Calculated properties

Y$_3$Tc intermetallic (space group Pnma); PBEsol, at 300 K with vibrations; mean atomic volume at T = 300 K from the PBEsol functional with lattice vibrations: 26.03 Å³ per atom
palladium lead sulfide Pd$_3$Pb$_2$S$_2$ (space group I2$_1$3); PBEsol, at 300 K with vibrations; mean atomic volume at T = 300 K from the PBEsol functional with lattice vibrations: 20.54 Å³ per atom
Y$_2$CuAg$_2$ intermetallic (space group I4/mmm); PBEsol, at 300 K with vibrations; mean atomic volume at T = 300 K from the PBEsol functional with lattice vibrations: 20.68 Å³ per atom
Y$_5$NiPb$_3$ intermetallic (space group P6$_3$/mcm); PBEsol, at 300 K with vibrations; mean atomic volume at T = 300 K from the PBEsol functional with lattice vibrations: 26.36 Å³ per atom
Li2La3I5 (space group P-3m1); PBEsol, at 300 K with vibrations; mean atomic volume at T = 300 K from the PBEsol functional with lattice vibrations: 29.49 Å³ per atom
protactinium copper silicide Pa$_2$CuSi$_3$ (space group P-6m2); PBEsol, at 300 K with vibrations; mean atomic volume at T = 300 K from the PBEsol functional with lattice vibrations: 18.11 Å³ per atom
TmTl$_7$ intermetallic (space group Fm-3m); PBEsol, at 300 K with vibrations; mean atomic volume at T = 300 K from the PBEsol functional with lattice vibrations: 27.42 Å³ per atom
Hf$_6$Al$_7$ intermetallic (space group R-3m); PBEsol, at 300 K with vibrations; mean atomic volume at T = 300 K from the PBEsol functional with lattice vibrations: 18.06 Å³ per atom
antiperovskite NNd$_3$Pb; PBEsol, at 300 K with vibrations; mean atomic volume at T = 300 K from the PBEsol functional with lattice vibrations: 24.79 Å³ per atom
neodymium aluminum silicide NdAlSi (space group I4$_1$md); PBEsol, at 300 K with vibrations; mean atomic volume at T = 300 K from the PBEsol functional with lattice vibrations: 21.32 Å³ per atom
neodymium aluminum nitride Nd$_3$AlN (space group Pm-3m); PBEsol, at 300 K with vibrations; mean atomic volume at T = 300 K from the PBEsol functional with lattice vibrations: 24.28 Å³ per atom
GdMnNiB6 (space group Imm2); PBEsol, at 300 K with vibrations; mean atomic volume at T = 300 K from the PBEsol functional with lattice vibrations: 8.97 Å³ per atom
Au$_4$Hg$_2$Tl intermetallic (space group R-3m); PBEsol, at 300 K with vibrations; mean atomic volume at T = 300 K from the PBEsol functional with lattice vibrations: 20.92 Å³ per atom
ZrNbSi (space group I4/mmm); PBEsol, at 300 K with vibrations; mean atomic volume at T = 300 K from the PBEsol functional with lattice vibrations: 17.78 Å³ per atom
zinc blende MgSe; PBEsol, at 300 K with vibrations; mean atomic volume at T = 300 K from the PBEsol functional with lattice vibrations: 26.33 Å³ per atom
praseodymium palladium phosphide PrPdP (space group P6$_3$/mmc); PBEsol, at 300 K with vibrations; mean atomic volume at T = 300 K from the PBEsol functional with lattice vibrations: 20.18 Å³ per atom